With WC, we obtain for RbScS$_{2}$ in #194 (using the CsScS$_{2}$ cell parameters) an average electron effective mass of 0.72 m_e.
Calculations on Fr$_{2}$AsOF$_{5}$ in #107 with r²SCAN+D3(BJ) yield a volume per atom of 21 Å^3/atom.